Computed values

At the r2SCAN+U level, Sc2V2O7 [Fd-3m] shows a Js of 0.20 T. According to r2SCAN, LaMg2MnN4 [Pmn21] has a Js of 0.21 T. At the r2SCAN level, MnFe3Co4 [P4/mmm] shows a Js of 2.40 T and a spin polarisation at the Fermi level of 68 %. At the r2SCAN level, Mn2GaV2Se8 [Imm2] shows a Js of 0.45 T and a spin polarisation at the Fermi level of 99 %. According to r2SCAN, La5Ga3 [I4/mcm] has a Js of 0.018 T and a spin polarisation at the Fermi level of 18 %. At the r2SCAN level, SrY12Co6 [Im-3] shows a Js of 0.037 T and a spin polarisation at the Fermi level of -4 %. At the r2SCAN level, FeCo4Pt [P6/mmm] shows a Js of 1.75 T and a spin polarisation at the Fermi level of -60 %. According to r2SCAN+U+rVV10, NaTiBr4 [P2/m] has a Js of 0.069 T.